Computed values

Q: What does PBE0-D3(BJ)//ωB97X-D3(BJ) give for the gas-phase dissociative ionization e⁻ + YCl2(SMe) → YCl(SMe)⁺ + Cl + 2 e⁻ (remark: not checked against measurements)?
A: The minimum energy thermochemically required for the reaction at 0 K is 11.38 eV.

Task: estimate the harmonic transition-state theory on optB88-vdW//rev-vdW-DF2 result for MoO2Cl2* → MoOCl2* + O* on Mo(111) (remark: the same calculation in rev-vdW-DF2 missed its lab check on barriers; it probably has a faster way to split).
Answer: base-10 logarithm of the forward reaction rate constant in s⁻¹ at 200 °C 7.9, base-10 logarithm of the forward reaction rate constant in s⁻¹ at 300 °C 8.8, base-10 logarithm of the forward reaction rate constant in s⁻¹ at 400 °C 9.5, log10 of the reverse rate coefficient in s⁻¹ per surface site at 300 °C, for unit coverages of the reacting species 6.7 and log10 of the fraction of gas-phase collisions with the surface that lead to reaction at 300 °C 0.0

Q: What does r²SCAN+rVV10 give for the etch step *Zn + *OH + HBr(g) → *Zn-Br + H2O(g) (HBr turning OH into H2O, with its Br going to Zn) on a-InGaZnO4, surface OH number density = 6.9 per nm² (cell area 1.16 nm²) (remark: one patch of a glass that a learned potential made; the surface is metastable, as it has a lower form)?
A: The d(Zn–Br) of the new bond in the product is 2.55 Å.

Task: estimate the harmonic transition-state theory on rev-vdW-DF2 result for the reaction Ni(Cp)* → Ni(cyclo[CCHCHCHCH])* + H* on Ni(111) (remark: this method missed its lab check on barriers; the barrier may be too low, as DFT didn't follow the whole path).
Answer: base-10 logarithm of the forward reaction rate constant in s⁻¹ at 200 °C 7.8, base-10 logarithm of the forward reaction rate constant in s⁻¹ at 300 °C 8.6, base-10 logarithm of the forward reaction rate constant in s⁻¹ at 400 °C 9.1 and log10 of the reverse rate coefficient in s⁻¹ per surface site at 300 °C, for unit coverages of the reacting species 8.3

Task: estimate the r²SCAN ΔSCF on r²SCAN+rVV10 geometries result for a Hf atom (bonded to 4 F, and to 2 O of the surface) of intact adsorbed HfF4 on dimerized Si(100) (2×1) fully covered by OH/H pairs, one per dimer, with the OH groups in line along one side of the row (θ = 0.85 nm⁻²) (remark: not checked against measurements; less sure for a transition metal in a compound).
Answer: Hf 4f7/2 XPS shift due to initial-state effects, relative to Hf with 4 bonded F neighbors in HfF4 vapor -1.47 eV

Q: What does HSE give for an As dangling-bond defect (two Ga back bonds) in the near-interface region of the Al2O3/GaAs(001) stack with As-terminated GaAs (0.7 Å into the GaAs from interface 1, the upper As-terminated (001) face of GaAs against Al2O3, total charge +1, reaction: As-H + H in a bond of the channel → bare As + H2) (remark: one path at one site in one model; the bonds that change differ from those named; an end point may not be fully relaxed; the path dips below its start; the reactants have a lower arrangement; not checked against measurements)?
A: The reaction energy is -0.83 eV.

Q: What does LAK give for Y5Ir2 in C2/c, monoclinic (r²SCAN geometry, b < c < a setting)?
A: The vF (Fermi-surface average) is 2.10 ×10⁵ m/s.

Q: What does harmonic transition-state theory on r²SCAN+rVV10//rev-vdW-DF2 give for HCOOH* → COOH* + H* on EtCp-precovered Ru(0001) (1.9 EtCp/nm²) (A = 1.59 nm²) (remark: the same calculation in rev-vdW-DF2 missed its lab check on clean surfaces' barriers; any barrier to entering the layer is left out)?
A: The log10 of the probability of reaction per impinging gas molecule at 300 °C, provided the layer does not block it is 0.0.

Task: estimate the DD-r²SCAN result for a vacancy of O next to a vacancy of O in beta-Ga2O3 in C2/m (on the O site with 3 Ga neighbours at a mean 1.91 Å and the O site with 3 Ga neighbours at a mean 1.87 Å, net spin 1 μB at charge +1 and 0 μB at charge 0, in a metastable form at charge 0) (remark: one charge is never the lowest (negative U); one vibration describes it poorly; such values missed their lab check).
Answer: Huang–Rhys factor in charge state +1, starting from the geometry of charge state 0 55, accepting-mode phonon energy ħΩ for charge state +1, along the +1/0 configuration coordinate 26 meV, Huang–Rhys factor in charge state 0, starting from the geometry of charge state +1 48 and accepting-mode phonon energy ħΩ for charge state 0, along the +1/0 configuration coordinate 21 meV

Task: estimate the r²SCAN+rVV10 result for the band of the O-H stretch of OH bonded to two Hf (the higher in wavenumber of 2 such; one mode per cell) at the reacting site after the step O-HfCl3* + H2O → O-HfCl2(OH)* + HCl (earlier: HfCl4 binds at O-H and loses Cl as HCl) on hydroxylated m-HfO2(-111) (2.3 terminal OH and 2.3 μ-OH per nm²) (simulation cell of 1.3 nm²) (remark: the product may have lower forms).
Answer: mean length of the bonds involved in the stretch 0.963 Å and Cartesian spring constant between the bonded atoms along the internuclear axis 48.6 eV/Å²

Q: What does HSE give for Y-doped tetragonal ZrO2 (P42/nmc, 6.25% cation substitution, 1.56% of O sites vacant for charge compensation) with dopants sequentially filling adjacent cation planes perpendicular to the b axis of the polar phase (relaxed lattice, Zr30Y2O63 simulation cell)?
A: The direction-averaged optical permittivity is 4.67.

Task: estimate the r²SCAN+rVV10//rev-vdW-DF2 result for TiH(NH2)F* → TiHF* + NH2* on N/Ti-terminated TiN(100) (remark: this method puts whole depositions too far uphill).
Answer: reaction energy with each species adsorbed separately 1.42 eV

Q: What does r²SCAN with a full core hole give for an O atom (of a hydroxyl; neighbours Zn at 1.97 Å (which has 4 O), In at 2.20 Å (6 O); H at 0.988 Å; 0.99 Å from the defect) at interstitial H (charge +1; as a hydroxyl; nearest metals Zn at 2.4 Å, In at 2.6 Å, Ga at 2.7 Å, In at 3.1 Å and In at 3.1 Å) in amorphous InGaZnO_x (In/Ga/Zn molar ratio 3/1/1) (1 eV broadening, energies calibrated against the measured ZnO peak) (remark: such values missed their lab check; a learned potential made the glass)?
A: The O K-edge XANES onset energy at σ = 0.25 Mb is 533.09 eV, the center of gravity of the O K-edge absorption from 528 to 548 eV is 539.44 eV, the X-ray absorption peak energy Ep (O K edge, 1st of 2 peaks) is 534.7 eV and the O K-edge photoabsorption peak location (no. 2 of 2) is 538.7 eV.

Task: estimate the harmonic transition-state theory on RPBE//rev-vdW-DF2 result for the reaction Ru(CH2C(CH)CH2)* → Ru* + CH2C(CH)CH2* on Ru/Si-terminated CsCl-type RuSi(110).
Answer: base-10 logarithm of the forward reaction rate constant in s⁻¹ at 200 °C -5.9, base-10 logarithm of the forward reaction rate constant in s⁻¹ at 300 °C -2.6, base-10 logarithm of the forward reaction rate constant in s⁻¹ at 400 °C -0.3 and log10 of the reverse rate coefficient in s⁻¹ per surface site at 300 °C, for unit coverages of the reacting species 8.3

Task: estimate the r²SCAN ΔSCF result for an added O atom (bonded to 5 Ti at 2.06 to 2.25 Å; in the electrode's outer plane) at O on N's site (in the electrode's outer plane) in a stack of metal-insulator-metal stack (amorphous Al2O3, TiN(001) electrodes, O excess of 5.2 atoms/nm²) (remark: atoms' shifts narrowly missed their lab check; one small model of the interface; the stack has a lower, rebuilt form; the shift's zero is unsure by a few tenths of an eV).
Answer: ΔEB(O 1s) relative to the mean EB 3 to 5.5 Å from the metal in amorphous Al2O3 without the defect -0.15 eV

Task: estimate the rev-vdW-DF2 result for CCCHCO* → CCHCC* + O* on Cu(111).
Answer: carbon-oxygen distance in the activated complex (bond being broken) 2.09 Å, modulus of the imaginary harmonic frequency of the transition structure on a rigid slab 341 1/cm, net charge on the adsorbate at the saddle point (Bader partitioning) -1.63 e and ΔZPE‡ (forward) -0.06 eV

Task: estimate the scalar-relativistic r²SCAN result for a two-atom system of uncharged Re and Bi in free space (in the lowest electronic state located).
Answer: E_HOMO at R = 0.45 Å -3.53 eV, E_HOMO at R = 0.5 Å -2.45 eV, E_HOMO at R = 0.6 Å -4.72 eV, E_HOMO at R = 0.7 Å -4.86 eV, E_HOMO at R = 0.8 Å -4.90 eV and E_HOMO at R = 0.9 Å -5.04 eV

Task: estimate the CCSD(T) with measured sublimation enthalpies and rev-vdW-DF2's formation energy of the solid result for the reaction Ti(CH3)2Cp2(g) + 2 SiCl4(g) + 8 H2(g) → TiSi2(s) + 6 C2H4(g) + 8 HCl(g).
Answer: ΔH(298 K) of reaction 6.78 eV

Task: estimate the rev-vdW-DF2//r²SCAN+rVV10 result for the removal of one surface atom as SiI4(g) on Si0.5Ge0.5(100)-2×1 with one H per dimer atom, post-replacement of 6.5 H/nm² with I (cell area 1.23 nm²) (remark: not checked against measurements; an upper bound; one random arrangement of the alloy).
Answer: removal energy of the most easily removed site found, with surface species providing any ligands 3.59 eV

Task: estimate the harmonic transition-state theory on r²SCAN+rVV10//rev-vdW-DF2 result for H atom transfer from adsorbed CH3CHC to the Si-terminated (112) surface of tetragonal MoSi2, leaving CH2CHC* (remark: the same calculation in rev-vdW-DF2 missed its lab check on barriers).
Answer: log10 of the reverse rate coefficient in s⁻¹ per surface site at 300 °C, for unit coverages of the reacting species 2.3

Task: estimate the PBE0-D3(BJ) result for the gas-phase reaction CH3NNH → CH3 + NHN.
Answer: molar reaction enthalpy at 298 K 211.6 kJ/mol and molar reaction entropy at 298 K, 1 bar 161 J/(mol K)

Task: estimate the harmonic transition-state theory on r²SCAN+rVV10//rev-vdW-DF2 result for the reaction Ir(PF3)4* → Ir(PF3)3* + PF3* on Si-terminated IrSi(011) (axes b < a < c) (remark: the same calculation in rev-vdW-DF2 missed its lab check on barriers).
Answer: base-10 logarithm of the forward reaction rate constant in s⁻¹ at 200 °C 11.2, base-10 logarithm of the forward reaction rate constant in s⁻¹ at 300 °C 11.4, base-10 logarithm of the forward reaction rate constant in s⁻¹ at 400 °C 11.6 and log10 of the reverse rate coefficient in s⁻¹ per surface site at 300 °C, for unit coverages of the reacting species -7.6

Task: estimate the DFT-LDA result for polar o-HfO2 co-doped with cation-site Al (6.25%) and anion-site F (3.12%) (zero stress, one Hf30Al2O62F2 SQS supercell, coherent switching path through the t-phase) (remark: not checked against measurements; the tetragonal structure is distorted).
Answer: switching barrier Eb 69.8 meV per formula unit, relative energy of the reversed state (initial state = 0, dopants not redistributed) 22.7 meV per formula unit and spontaneous polarisation along c, taken as half the switched charge 51.2 μC/cm²

Task: estimate the r²SCAN result for Hf on Al's site next to interstitial H in alpha-Al2O3 in R-3c (charge 0) (remark: such values missed their lab check, which had only other elements).
Answer: ΔEB(Al 2p) w.r.t. perfect bulk (initial-state approx., 1 atom, 2.6 Å from defect center) 0.25 eV, ΔEB(Al 2p) w.r.t. perfect bulk (initial-state approx., 1 atom, 2.9 Å from defect center) 0.08 eV, Al 2p binding-energy shift from the defect-free crystal in the initial-state approximation (average of 3 atoms 3.0 Å from the defect center) 0.09 eV and ΔEB(Al 2p) w.r.t. perfect bulk (initial-state approx., 1 atom, 3.7 Å from defect center) 0.16 eV

Task: estimate the transition-state theory on r²SCAN+rVV10 result for the reaction C6H11O* + H* → C6H12O at a full inhibitor layer of 3-hexyne (bound by hexyne + H* → C6H11*; 2.8 per nm²) on Cu2O(100) with 5.6 bridging OH per nm² (a model of copper's native oxide) (1.43 nm² cell) (remark: this method missed its lab check on layers' densities and losses).
Answer: log₁₀ of the net reaction rate per surface site (s⁻¹) at 150 °C, side reactions ignored -15.0, log₁₀ of the net reaction rate per surface site (s⁻¹) at 250 °C, side reactions ignored -8.5, log₁₀ of the net reaction rate per surface site (s⁻¹) at 350 °C, side reactions ignored -4.0 and log₁₀ of the net reaction rate per surface site (s⁻¹) at 450 °C, side reactions ignored -0.8

Q: What does HSE give for an O atom (bonded to 3 Al at 1.79 to 1.82 Å; 4.6 Å into the amorphous Al2O3 from the interface) in a stack of amorphous Al2O3 on bixbyite In2O3(001) (remark: one small model of the interface)?
A: The IAO atomic charge of oxygen in the electronic ground state is -0.91 e.

Task: estimate the CCSD(T)//ωB97X-D3(BJ) result for the gas-phase dissociative ionization e⁻ + ReOCl → ReCl⁺ + O + 2 e⁻ (remark: not checked against measurements; a large triples correction; includes a large, rough spin-orbit shift).
Answer: minimum energy thermochemically required for the reaction at 0 K 14.54 eV

Task: estimate the scalar-relativistic r²SCAN result for a two-atom system of uncharged Si and Sb in free space (lowest unrestricted SCF solution located) (remark: the basis may hold a barely bound electron too tightly).
Answer: ⟨S^2⟩ at 0.4 Å separation 0.96

Task: estimate the HSE06 on r²SCAN geometries result for an In atom (bonded to 5 O at 2.08 to 2.25 Å) in amorphous In-Zn-O with In:Zn = 1:5 (pristine, quenched model 1) (remark: such values missed their lab check, which had only other elements; a learned potential made the glass).
Answer: ¹¹⁵In nuclear quadrupole coupling constant (C_Q) -179 MHz

Q: What does PBEsol on HSE06 geometries give for a Si dangling bond (backed by two Si and one Ge) (charge -1; 0.6 Å into the Si0.75Ge0.25 from the interface; nearest its centre are Si at 0.0 Å, Si at 2.3 Å and Si at 2.3 Å) in a stack of SiO2/Si0.75Ge0.25(110) stack with the Si0.75Ge0.25 coherently strained to silicon (remark: atoms' shifts narrowly missed their lab check; one small model of the interface)?
A: The initial-state Si 2p BE with the defect minus that without it, for one atom 0.0 Å from the defect center is -0.98 eV, the defect-induced Si 2p BE shift without final-state effects (mean of 2 atoms 2.3 Å from the defect center) is -0.52 eV, the initial-state Ge 2p BE with the defect minus that without it, for one atom 2.3 Å from the defect center is -0.49 eV, the average initial-state O 1s BE shift due to the defect for the 3 atoms in the lower-valued of 2 groups 3.2 Å from its center is -0.46 eV, the initial-state O 1s BE shift due to the defect for the atom with the higher of 2 distinct values 3.2 Å from its center is -0.36 eV and the initial-state Si 2p BE with the defect minus that without it, for one atom 3.4 Å from the defect center is -0.41 eV.

Task: estimate the PBE0-D3(BJ) on r²SCAN+rVV10 geometries result for the reaction Si-O + H2O → Si-OH + H-O of one molecule with one Si-O bond in a-La2Si2O7 (at one 1.61 Å bond chosen for a low-energy saddle point, where the Si under attack has 4 O neighbours and the leaving O has 1 Si and 2 La, its other bonds lying at 115° and 144° to this one) (remark: a learned potential made the glass).
Answer: computed zone-centre energy gap of the cell prior to the molecule's arrival 6.68 eV and computed Eg(Γ) of the cell in the reactant complex 6.73 eV

Task: estimate the rev-vdW-DF2 result for titanium incorporated at one Si lattice site 3.1 Å beneath the PtSi(011) surface (Si-terminated) (b < a < c setting).
Answer: Ti height above the topmost atoms of the clean surface -2.86 Å, shift of Ti from its lattice site 0.28 Å, nearest-neighbor Ti–Pt distance 2.45 Å, nearest-neighbor Ti–Si distance 2.94 Å, net Bader charge of Ti 1.50 e and largest atomic displacement in the host lattice 0.36 Å